Relaxed structures from a DFT study of these cases:
- the reaction YCl3(PMe3)* + PMe3(g) → YCl3(PMe3)2* at a top Y atom (originally bonded to 5 O) on bare bixbyite Y2O3(111)
- the reaction YCl3(PMe3)2* + 3 H* (on O) → Y vacancy holding 3 H + YCl3(PMe3)2(g) at a top Y atom (originally bonded to 5 O) on bare bixbyite Y2O3(111)
- the reaction Y* + 3 HCl(g) + 2 PMe3(g) → Y vacancy holding 3 H + YCl3(PMe3)2(g) at a top Y atom (originally bonded to 5 O) on bare bixbyite Y2O3(111)
- the etch reaction 1/2 Y2O3(s) + 3 HCl(g) + 2 PMe3(g) → YCl3(PMe3)2(g) + 1.5 H2O(g) of bulk Y2O3 (Ia-3)
- a top Y atom (originally bonded to 5 O) carrying 3 Cl and 1 PMe3 (the surface has 3 H on its O atoms) on bare bixbyite Y2O3(111)
- a top Y atom (originally bonded to 5 O) carrying 3 Cl and 2 PMe3 (the surface has 3 H on its O atoms) on bare bixbyite Y2O3(111)

They can include metastable forms and reference structures, such as a clean host or a free molecule. Learned potentials proposed many of the starting structures, and made any amorphous part.

A slab (C6Cl3H21O72P2Y48), relaxed in r2SCAN+rVV10 with the first 40 atoms held:
152
Lattice="14.9658 0 0 -7.4829 12.9608 0 0 0 27.5" pbc="T T F"
O -0.028 6.558 6
O -1.793 9.699 6
O 1.81 9.658 6
O 3.585 6.307 6.317
O -3.818 6.697 6.316
O 0.222 12.912 6.317
O 9.199 3.11 6.449
O 7.665 6.412 6.45
O 10.955 0.029 6.457
O 5.573 3.434 6.451
O 2.027 3.454 6.459
O 9.457 9.473 6.458
Y -0.003 8.639 6.75
Y 7.278 2.026 6.811
Y 9.565 5.29 6.811
Y 5.596 5.64 6.811
Y -1.866 5.791 6.893
Y 3.394 8.45 6.894
Y -1.538 11.675 6.894
Y 11.103 2.109 7.04
Y 3.754 2.286 7.041
Y 1.62 5.534 7.039
Y 7.582 8.562 7.041
Y -3.504 8.785 7.039
Y 1.873 11.597 7.039
Y 0.318 2.337 7.259
Y -5.621 11.512 7.259
Y 5.294 12.068 7.259
O 1.976 0.774 7.368
O 13.301 1.325 7.368
O 7.161 10.857 7.368
O 5.379 0.816 7.641
O 11.563 4.25 7.64
O 5.496 7.889 7.642
O -0.355 4.382 7.806
O 3.86 10.463 7.805
O -3.515 11.071 7.805
O -1.696 7.598 8.076
O 1.743 7.694 8.076
O -0.058 10.624 8.076
O 7.55 2.304 8.988
O 5.657 5.265 8.98
O 9.199 5.358 8.982
O 10.998 1.939 9.223
O 3.629 2.482 9.222
O 7.816 8.563 9.202
O -4.06 8.655 9.34
O 2.042 12.12 9.333
O 2.007 5.138 9.363
O -5.812 11.657 9.434
O 0.266 2.104 9.454
O 5.516 12.157 9.451
Y 2.13 0.878 9.838
Y 5.603 1.304 9.843
Y 11.051 4.195 9.797
Y 5.843 7.456 9.804
Y 7.176 10.662 9.832
Y 13.094 1.39 9.9
Y 0.013 4.327 9.997
Y 7.427 4.324 9.995
Y -3.76 10.798 10.015
Y 3.731 10.773 10.006
Y 9.122 1.138 10.231
Y 3.928 4.472 10.228
Y 1.831 7.273 10.221
Y 9.381 7.291 10.195
Y -2.134 7.778 10.181
Y 0.298 10.918 10.209
O -0.277 6.53 10.6
O 1.999 9.453 10.641
O -1.73 9.958 10.555
O -1.994 3.523 10.674
O 5.469 9.443 10.66
O -3.456 12.946 10.69
O 11.339 6.183 10.798
O 3.957 6.738 10.831
O 7.178 0.053 10.861
O 7.393 6.342 11.05
O 5.752 3.226 11.087
O 9.27 3.435 11.109
O 1.654 1.045 11.962
O 7.541 10.971 11.967
O 13.02 1.021 12.092
H 9.318 3.304 12.066
O 9.577 0.665 12.244
O 0.318 4.243 12.244
O -3.996 10.535 12.238
O 3.721 11.068 12.186
O 9.532 7.836 12.331
O 3.375 4.381 12.403
O 0.24 10.635 12.507
O -1.945 7.869 12.609
O 1.642 7.337 12.725
Y -0.324 6.325 12.771
Y -1.876 10.103 12.757
Y -1.547 3.134 12.925
Y 2.192 9.647 12.906
Y -3.715 6.531 13.003
Y 3.818 6.554 13.001
Y 5.625 9.963 12.975
Y -3.949 12.813 13.01
Y 0.163 12.851 13.11
Y 1.853 2.829 13.153
Y 5.331 3.362 13.227
Y 7.672 6.628 13.207
Y 9.029 9.936 13.169
Y 3.883 12.907 13.286
Y 7.431 12.949 13.297
O -2.099 5.159 13.53
O -1.916 12.134 13.537
O 5.742 5.534 13.614
O 4.019 8.603 13.607
O 3.772 1.948 13.747
O 7.098 2.046 13.774
O 9.439 5.358 13.811
O 7.268 8.663 13.755
O -5.712 11.928 14.036
O 0.002 2.095 14.061
O 5.683 11.864 14.054
O 2.018 11.754 14.37
H 7.584 2.319 14.567
Cl 11.313 2.418 14.711
H 2.014 11.687 15.329
Y 9.998 4.687 15.656
Cl -3.753 7.183 15.761
H -0.837 3.628 15.966
H 7.516 8.528 16.04
H 5.837 6.117 16.084
H -0.986 5.388 16.163
Cl 8.352 3.018 16.721
C -0.998 4.432 16.69
C 7.934 8.225 17.005
C 6.249 5.934 17.079
P 8.011 6.406 17.092
H 8.942 8.632 17.089
H 6.17 4.868 17.292
H 12.52 1.827 17.431
H -0.2 4.401 17.436
P 12.338 4.227 17.489
H 5.692 6.507 17.823
H 7.312 8.621 17.811
C 12.483 2.567 18.232
H -2.487 6.367 18.601
H 11.606 2.361 18.847
H 13.385 2.48 18.841
C 8.484 6.127 18.839
C -2.488 5.331 18.94
H 9.49 6.517 19.005
H 8.475 5.057 19.051
H -1.574 5.133 19.504
H 7.793 6.637 19.514
H 11.619 5.184 19.597

A slab (C6Cl3H21O72P2Y48), relaxed in r2SCAN+rVV10 with the first 40 atoms held:
152
Lattice="14.9658 0 0 -7.4829 12.9608 0 0 0 27.5" pbc="T T F"
O -0.028 6.558 6
O -1.793 9.699 6
O 1.81 9.658 6
O 3.585 6.307 6.317
O -3.818 6.697 6.316
O 0.222 12.912 6.317
O 9.199 3.11 6.449
O 7.665 6.412 6.45
O 10.955 0.029 6.457
O 5.573 3.434 6.451
O 2.027 3.454 6.459
O 9.457 9.473 6.458
Y -0.003 8.639 6.75
Y 7.278 2.026 6.811
Y 9.565 5.29 6.811
Y 5.596 5.64 6.811
Y -1.866 5.791 6.893
Y 3.394 8.45 6.894
Y -1.538 11.675 6.894
Y 11.103 2.109 7.04
Y 3.754 2.286 7.041
Y 1.62 5.534 7.039
Y 7.582 8.562 7.041
Y -3.504 8.785 7.039
Y 1.873 11.597 7.039
Y 0.318 2.337 7.259
Y -5.621 11.512 7.259
Y 5.294 12.068 7.259
O 1.976 0.774 7.368
O 13.301 1.325 7.368
O 7.161 10.857 7.368
O 5.379 0.816 7.641
O 11.563 4.25 7.64
O 5.496 7.889 7.642
O -0.355 4.382 7.806
O 3.86 10.463 7.805
O -3.515 11.071 7.805
O -1.696 7.598 8.076
O 1.743 7.694 8.076
O -0.058 10.624 8.076
O 7.544 2.309 8.977
O 5.651 5.275 8.979
O 9.212 5.361 8.984
O 11.006 1.928 9.214
O 3.618 2.487 9.219
O 7.83 8.565 9.199
O 2.032 12.12 9.319
O 1.994 5.148 9.372
O -4.056 8.642 9.353
O -5.794 11.647 9.432
O 5.513 12.16 9.445
O 0.271 2.103 9.453
Y 2.136 0.882 9.811
Y 11.04 4.162 9.793
Y 5.839 7.453 9.803
Y 7.174 10.662 9.813
Y 5.608 1.334 9.852
Y 13.106 1.389 9.902
Y 0.016 4.33 10.003
Y 7.413 4.328 10.012
Y -3.742 10.789 9.999
Y 3.727 10.77 10
Y 9.119 1.141 10.185
Y 1.815 7.291 10.229
Y 9.376 7.278 10.207
Y -2.16 7.739 10.195
Y 0.291 10.945 10.226
Y 3.928 4.48 10.252
O -0.303 6.533 10.619
O 5.478 9.446 10.644
O -1.713 9.906 10.579
O -1.995 3.521 10.685
O 1.974 9.483 10.651
O -3.446 12.932 10.672
O 11.319 6.125 10.842
O 3.934 6.756 10.816
O 7.178 0.086 10.888
O 7.425 6.369 11.019
O 5.73 3.248 11.057
O 9.27 3.417 11.082
O 1.682 1.047 11.948
O 7.569 10.981 11.933
H 9.095 3.15 12
O 13.091 1.017 12.086
O 9.656 0.65 12.18
O 0.341 4.25 12.247
O -3.929 10.568 12.245
O 3.764 11.072 12.158
O 3.372 4.392 12.425
O 9.595 7.798 12.384
O 0.207 10.716 12.545
O 1.612 7.379 12.725
O -2.035 7.846 12.699
Y -0.33 6.331 12.789
Y -1.852 10.031 12.752
Y -1.502 3.13 12.943
Y 2.204 9.694 12.922
Y -4.032 12.838 12.924
Y 11.155 6.287 13.019
Y 3.805 6.564 12.993
Y 5.641 9.962 12.959
Y 7.829 0.053 13.147
Y 9.044 9.94 13.12
Y 1.905 2.845 13.158
Y 7.648 6.657 13.194
Y 5.43 3.372 13.28
Y 3.952 12.892 13.274
Y 7.445 12.959 13.28
O 7.514 2.428 13.435
O 5.748 5.604 13.423
O -2.051 5.156 13.572
O 4.025 8.622 13.579
O 3.845 1.902 13.654
O 7.311 8.718 13.729
O -1.966 12.138 13.751
O 9.266 5.274 13.899
O 0.05 2.087 14.043
O -5.696 11.923 14.005
O 5.727 11.86 14.043
O 2.185 11.7 14.279
Cl 11.194 2.462 14.518
H -1.797 12.443 14.657
Y 8.6 3.457 14.936
H 1.847 11.799 15.177
H 7.427 7.629 15.658
Cl 7.538 0.276 15.872
Cl 6.138 3.674 16.022
H 10.138 7.365 16.073
H 6.263 6.442 16.291
C 7.163 7.011 16.523
H 11.447 0.716 16.804
P 8.503 5.858 17.011
C 9.919 7.031 17.091
H 2.429 12.869 17.19
H 6.952 7.71 17.337
C 10.61 0.684 17.501
P 9.742 2.295 17.521
H 10.811 6.541 17.484
H 11.892 3.39 17.586
H 9.691 7.908 17.701
C 11.056 3.324 18.286
H 10.99 0.45 18.498
H 10.698 4.334 18.482
H 7.844 1.273 18.562
C 8.075 5.68 18.788
C 8.561 2.027 18.89
H 7.131 5.136 18.853
H 8.01 2.94 19.104
H 11.411 2.886 19.221
H 8.834 5.119 19.332
H 7.952 6.658 19.257
H 9.07 1.685 19.794

A slab (C6Cl3H21O72P2Y48), relaxed in r2SCAN+rVV10 with the first 40 atoms held:
152
Lattice="14.9658 0 0 -7.4829 12.9608 0 0 0 27.5" pbc="T T F"
O -0.028 6.558 6
O -1.793 9.699 6
O 1.81 9.658 6
O 3.585 6.307 6.317
O -3.818 6.697 6.316
O 0.222 12.912 6.317
O 9.199 3.11 6.449
O 7.665 6.412 6.45
O 10.955 0.029 6.457
O 5.573 3.434 6.451
O 2.027 3.454 6.459
O 9.457 9.473 6.458
Y -0.003 8.639 6.75
Y 7.278 2.026 6.811
Y 9.565 5.29 6.811
Y 5.596 5.64 6.811
Y -1.866 5.791 6.893
Y 3.394 8.45 6.894
Y -1.538 11.675 6.894
Y 11.103 2.109 7.04
Y 3.754 2.286 7.041
Y 1.62 5.534 7.039
Y 7.582 8.562 7.041
Y -3.504 8.785 7.039
Y 1.873 11.597 7.039
Y 0.318 2.337 7.259
Y -5.621 11.512 7.259
Y 5.294 12.068 7.259
O 1.976 0.774 7.368
O 13.301 1.325 7.368
O 7.161 10.857 7.368
O 5.379 0.816 7.641
O 11.563 4.25 7.64
O 5.496 7.889 7.642
O -0.355 4.382 7.806
O 3.86 10.463 7.805
O -3.515 11.071 7.805
O -1.696 7.598 8.076
O 1.743 7.694 8.076
O -0.058 10.624 8.076
O 7.513 2.282 8.968
O 5.651 5.282 8.978
O 9.216 5.428 8.964
O 11.025 1.898 9.21
O 3.623 2.488 9.221
O 7.834 8.57 9.202
O 2.027 12.135 9.329
O 1.995 5.15 9.373
O -4.048 8.651 9.362
O -5.788 11.646 9.435
O 5.519 12.158 9.447
O 0.28 2.108 9.455
Y 2.14 0.884 9.803
Y 10.971 4.14 9.834
Y 5.854 7.444 9.801
Y 7.174 10.66 9.811
Y 5.619 1.34 9.85
Y 13.104 1.393 9.889
Y 0.005 4.334 9.993
Y 7.497 4.309 10.027
Y -3.733 10.792 9.994
Y 3.725 10.788 9.994
Y 9.128 1.223 10.238
Y 3.947 4.49 10.218
Y 1.815 7.294 10.215
Y 9.379 7.288 10.214
Y -2.161 7.731 10.188
Y 0.305 10.97 10.214
O -0.298 6.539 10.625
O 5.485 9.444 10.649
O -1.703 9.903 10.591
O -1.992 3.517 10.695
O 1.972 9.488 10.652
O -3.445 12.932 10.675
O 3.932 6.764 10.81
O 7.169 0.094 10.949
O 11.322 6.132 10.866
O 9.237 3.385 10.976
O 7.436 6.378 11.05
O 5.736 3.254 11.065
O 7.581 10.982 11.938
O 1.696 1.043 11.951
O 13.104 0.999 12.086
O 9.643 0.555 12.21
O 0.359 4.254 12.241
O 3.784 11.059 12.162
O -3.907 10.582 12.261
O 3.398 4.397 12.43
O 9.608 7.803 12.409
H 8.204 2.867 12.527
O 0.216 10.706 12.565
O 1.62 7.382 12.739
O -2.03 7.848 12.724
Y -0.318 6.33 12.79
Y -1.851 10.017 12.751
Y -1.497 3.135 12.914
Y 2.226 9.668 12.914
Y -4.019 12.847 12.908
Y 11.174 6.293 13.033
Y 3.806 6.583 12.978
Y 5.657 9.961 12.954
Y 1.902 2.845 13.147
Y 9.058 9.947 13.125
Y 5.367 3.45 13.233
Y 7.667 6.681 13.219
Y 0.398 12.88 13.166
O 7.64 2.652 13.309
Y 3.973 12.878 13.267
Y 7.454 12.959 13.275
O 5.742 5.645 13.455
O -2.026 5.159 13.597
O 4.042 8.623 13.591
O 3.857 1.909 13.652
O 7.329 8.732 13.751
O -1.906 12.152 13.832
O 0.054 2.091 14.04
O -5.673 11.934 14.008
O 9.295 5.37 14.081
O 5.742 11.856 14.058
Cl 11.136 2.513 14.317
O 2.195 11.61 14.307
H -1.922 12.487 14.737
Y 8.696 3.577 15.095
H 2.021 11.746 15.243
Cl 8.132 0.81 15.805
H 7.5 7.646 15.799
Cl 6.095 3.553 15.917
H 6.187 6.459 15.942
H 12.609 3.817 16.465
C 6.986 6.967 16.486
H 11.806 1.019 16.577
H 10.032 7.211 17.045
P 8.121 5.726 17.205
H 6.546 7.588 17.27
C 12.126 3.923 17.437
C 11.258 1.224 17.495
P 10.589 2.926 17.459
H 10.432 0.517 17.572
H 11.886 4.977 17.581
C 9.433 6.827 17.873
H 12.816 3.602 18.221
H 11.934 1.099 18.344
H 6.257 4.822 18.421
H 9.005 7.67 18.42
H 10.095 6.275 18.541
C 7.191 5.294 18.724
C 10.082 3.09 19.215
H 7.743 4.59 19.343
H 6.974 6.192 19.307
H 9.171 2.515 19.386
H 9.882 4.133 19.459
H 10.866 2.722 19.88

A slab (C6Cl3H21O72P2Y48), relaxed in r2SCAN+rVV10 with the first 40 atoms held:
152
Lattice="14.9658 0 0 -7.4829 12.9608 0 0 0 27.5" pbc="T T F"
O -0.028 6.558 6
O -1.793 9.699 6
O 1.81 9.658 6
O 3.585 6.307 6.317
O -3.818 6.697 6.316
O 0.222 12.912 6.317
O 9.199 3.11 6.449
O 7.665 6.412 6.45
O 10.955 0.029 6.457
O 5.573 3.434 6.451
O 2.027 3.454 6.459
O 9.457 9.473 6.458
Y -0.003 8.639 6.75
Y 7.278 2.026 6.811
Y 9.565 5.29 6.811
Y 5.596 5.64 6.811
Y -1.866 5.791 6.893
Y 3.394 8.45 6.894
Y -1.538 11.675 6.894
Y 11.103 2.109 7.04
Y 3.754 2.286 7.041
Y 1.62 5.534 7.039
Y 7.582 8.562 7.041
Y -3.504 8.785 7.039
Y 1.873 11.597 7.039
Y 0.318 2.337 7.259
Y -5.621 11.512 7.259
Y 5.294 12.068 7.259
O 1.976 0.774 7.368
O 13.301 1.325 7.368
O 7.161 10.857 7.368
O 5.379 0.816 7.641
O 11.563 4.25 7.64
O 5.496 7.889 7.642
O -0.355 4.382 7.806
O 3.86 10.463 7.805
O -3.515 11.071 7.805
O -1.696 7.598 8.076
O 1.743 7.694 8.076
O -0.058 10.624 8.076
O 7.543 2.312 8.974
O 5.655 5.28 8.978
O 9.215 5.363 8.985
O 11.006 1.928 9.214
O 3.612 2.487 9.215
O 7.834 8.563 9.2
O 2.029 12.121 9.314
O 1.992 5.153 9.365
O -4.054 8.641 9.359
O -5.791 11.644 9.432
O 5.513 12.158 9.444
O 0.274 2.103 9.452
Y 2.136 0.881 9.808
Y 5.608 1.338 9.848
Y 11.039 4.162 9.795
Y 5.844 7.452 9.805
Y 7.175 10.66 9.813
Y 13.109 1.387 9.894
Y 0.019 4.333 9.999
Y 7.415 4.33 10.015
Y -3.737 10.787 9.999
Y 3.726 10.769 9.998
Y 9.114 1.142 10.179
Y 3.925 4.485 10.239
Y 1.812 7.297 10.226
Y 9.377 7.275 10.217
Y -2.162 7.736 10.201
Y 0.29 10.956 10.232
O -0.304 6.534 10.62
O 5.482 9.445 10.644
O -1.709 9.904 10.588
O -1.99 3.521 10.678
O 1.969 9.488 10.652
O -3.446 12.931 10.67
O 3.931 6.761 10.81
O 7.17 0.096 10.895
O 11.318 6.118 10.858
O 5.721 3.255 11.032
O 7.43 6.368 11.03
O 9.27 3.413 11.084
O 1.685 1.04 11.948
O 7.577 10.978 11.934
H 9.098 3.169 12.009
O 13.112 1.005 12.073
O 9.652 0.598 12.155
O 0.348 4.251 12.241
O 3.774 11.062 12.154
O -3.91 10.576 12.257
O 3.368 4.393 12.413
O 9.604 7.791 12.396
O 0.206 10.732 12.553
O 1.61 7.385 12.727
O -2.033 7.851 12.709
Y -0.329 6.334 12.791
Y -1.841 10.031 12.761
Y -1.495 3.131 12.923
Y 2.205 9.694 12.922
Y -4.028 12.838 12.912
Y 11.146 6.264 13.041
Y 3.803 6.565 12.987
Y 5.646 9.957 12.961
Y 9.052 9.937 13.123
Y 7.848 0.088 13.168
Y 1.906 2.843 13.154
Y 7.653 6.659 13.216
Y 5.417 3.38 13.251
Y 3.959 12.884 13.255
Y 7.45 12.956 13.276
O 7.497 2.461 13.405
O 5.744 5.613 13.418
O 3.844 1.893 13.639
O -2.037 5.157 13.588
O 4.027 8.62 13.58
O 7.322 8.726 13.738
O -1.916 12.169 13.817
O 0.047 2.088 14.042
O 9.251 5.286 13.964
O -5.685 11.923 14.006
O 5.729 11.86 14.044
Cl 11.088 2.526 14.234
O 2.189 11.677 14.281
H -1.914 12.504 14.722
Y 8.536 3.443 14.998
H 1.981 11.824 15.21
H 7.436 7.65 15.772
Cl 8.084 0.726 15.907
Cl 5.96 3.599 15.956
H 6.113 6.479 15.959
H 12.517 3.842 16.397
H 11.809 1.019 16.494
C 6.937 6.976 16.474
H 10.012 7.175 16.975
P 8.075 5.712 17.156
H 6.534 7.602 17.275
C 11.266 1.207 17.42
P 10.522 2.88 17.387
C 12.027 3.93 17.367
H 10.473 0.466 17.516
H 11.752 4.976 17.51
C 9.404 6.808 17.806
H 12.726 3.634 18.153
H 11.962 1.115 18.257
H 8.989 7.664 18.343
H 6.22 4.855 18.425
H 10.058 6.255 18.481
C 7.172 5.308 18.701
C 10.031 3.018 19.151
H 9.143 2.411 19.333
H 7.723 4.595 19.311
H 6.988 6.215 19.283
H 9.797 4.053 19.399
H 10.836 2.678 19.805

A molecule (C6Cl3H18P2Y), relaxed in r2SCAN+rVV10:
30
C6Cl3H18P2Y
Y -0.508 -0.098 -0.182
Cl -2.764 -0.662 -1.06
Cl 0.125 2.293 0.227
Cl 1.16 -1.918 0.267
P 0.835 0.183 -2.748
C 0.202 1.456 -3.889
C 2.58 0.653 -2.521
C 0.936 -1.312 -3.786
H 0.196 2.419 -3.378
H -0.823 1.214 -4.171
H 0.817 1.527 -4.789
H 3.093 0.755 -3.48
H 3.079 -0.108 -1.921
H 2.626 1.599 -1.981
H 1.523 -1.132 -4.689
H -0.068 -1.63 -4.066
H 1.397 -2.113 -3.207
P -1.04 -0.221 2.681
C 0.491 0.139 3.602
C -1.572 -1.823 3.368
C -2.234 0.966 3.379
H 1.254 -0.588 3.32
H 0.325 0.096 4.68
H 0.847 1.132 3.326
H -0.854 -2.59 3.074
H -1.638 -1.787 4.458
H -2.545 -2.092 2.957
H -1.935 1.976 3.096
H -3.224 0.774 2.965
H -2.278 0.892 4.468
